Calculated properties

TM run on orthorhombic Cu2ZnAl2 in No. 59, (100) face, 8.1 Å film finished: E_vac − EF = 4.59 eV
r2SCAN run on tetragonal La4YSn3 in No. 140, (101) face, 11.1 Å film finished: E_vac − EF = 3.05 eV
HSE06 run on Au2Ag3Cu2 in Cmmm, (110) surface, 12.0 Å film finished: E_vac − EF = 4.33 eV
HSE06 run on rhombohedral Ag2Cu2In in No. 166, (10-11) face, 7.5 Å film finished: E_vac − EF = 4.00 eV
HSE12s run on BaMgPdAl in R3m, (11-20) surface, 11.2 Å film finished: E_vac − EF = 2.97 eV
r²SCAN+SOC run on tetragonal ScBiSe in No. 129, (110) face, 5.4 Å film finished: E_vac − EF = 3.42 eV
PBEsol run on orthorhombic Hf2Co2Zn in No. 71, (010) face, 10.3 Å film finished: E_vac − EF = 4.25 eV
PBEsol run on orthorhombic Ta3Pd in No. 65, (100) face, 5.2 Å film finished: E_vac − EF = 4.04 eV
HSE06 run on YPdNiIn, (110) thin film, about 9 Å thick, with Tl for the outermost In finished: E_vac − EF = 3.41 eV
BEEF-vdW run on monoclinic Ir2O2F3 in No. 15, (001) face, 13.6 Å film finished: E_vac − EF = 6.32 eV
r²SCAN+rVV10 run on rhombohedral Ag2TcBr6 in No. 148, 2D form, 2 layers finished: E_vac − EF = 6.05 eV
PBEsol run on YIr2O6, (11-20) thin film, about 10 Å thick (on the ordered crystal's own axes), with C for the outermost O finished: E_vac − EF = 5.40 eV
PBEsol run on Zr4NbZn5 in P4/mmm, (110) surface, 9.5 Å film finished: E_vac − EF = 4.38 eV
PBEsol run on rhombohedral VGaO2 in No. 166, (11-20) face, 8.3 Å film finished: E_vac − EF = 3.93 eV
PBEsol run on Ge2Si7C in R3m, (11-20) surface, 5.6 Å film finished: E_vac − EF = 4.95 eV
vdW-DF3-opt2 run on Ni3Cu5In4 in P-3m1, (10-10) surface, 7.4 Å film finished: E_vac − EF = 4.62 eV
BLYP run on LaIrGe2, (001) thin film, about 9 Å thick, with Pt for the outermost Ir finished: E_vac − EF = 3.38 eV
BEEF-vdW run on hexagonal Hf4C2AsS in No. 187, (11-20) face, 6.7 Å film finished: E_vac − EF = 4.01 eV
PBEsol run on orthorhombic LaFeSi2 in No. 63, (001) face, 4.0 Å film finished: E_vac − EF = 3.68 eV
r²SCAN+SOC run on tetragonal Nb5In in No. 123, (110) face, 9.6 Å film finished: E_vac − EF = 4.60 eV
PBEsol run on Sr4Ca3, (110) thin film, about 10 Å thick ({110} on the underlying cubic axes), with Sc for the outermost Ca finished: E_vac − EF = 2.63 eV
PBEsol run on Rh2Ni3, (0001) thin film, about 10 Å thick ({111} on the underlying cubic axes), with Pt for the outermost Ni finished: E_vac − EF = 5.69 eV
PBEsol run on hexagonal La3Rh2AgIn3 in No. 189, (10-10) face, 13.1 Å film finished: E_vac − EF = 2.78 eV
HSE06 run on orthorhombic ScCuGa2 in No. 63, (010) face, 9.6 Å film finished: E_vac − EF = 3.71 eV
r²SCAN+D3(BJ)-ATM run on rhombohedral CuS2 in No. 166, (10-10) face, 8.4 Å film (remark: doubtful: the cells may differ in a second way, such as a distortion that only some of them made, so their differences needn't come from the stated change) finished: E_vac − EF = 5.47 eV
PBEsol run on monoclinic Mg2GaGe in No. 11, (010) face, 6.0 Å film finished: E_vac − EF = 4.12 eV
HSE06 run on CoSn, (10-10) thin film, about 10 Å thick, with Si for the outermost Sn (remark: doubtful) finished: E_vac − EF = 4.58 eV
HSE06 run on Pt3Si in Pnma, (100) surface, 5.5 Å film finished: E_vac − EF = 4.96 eV
HSE06 run on monoclinic ordered Hf0.2Ti0.8C in No. 12, (110) face, 8.8 Å film finished: E_vac − EF = 3.97 eV
BEEF-vdW run on monoclinic ThPo2Br2 in No. 12, (001) face, 20.2 Å film finished: E_vac − EF = 4.96 eV
LDA run on rhombohedral PtPd2Te3Se3 in No. 146, 2D form, 2 layers (remark: doubtful) finished: E_vac − EF = 4.53 eV
HSE03+SOC run on tetragonal Mg2AuSn in No. 123, (110) face, 9.2 Å film finished: E_vac − EF = 3.74 eV